First-principles data

Crystal, Symmetry, Case, Theory, Result
Sr2V0.25Mn0.75O4, I4/mmm, random alloy, r²SCAN+U, mean nearest neighbour distances (V–O) 1.89 Å; mean nearest neighbour distances (Mn–O) 1.94 Å
Ag₀.₇₅Cu₂.₂₅PSe₄, No. 31, random alloy, r2SCAN, mean nearest neighbour distances (Cu–Se) 2.42 Å; mean nearest neighbour distances (Ag–Se) 2.61 Å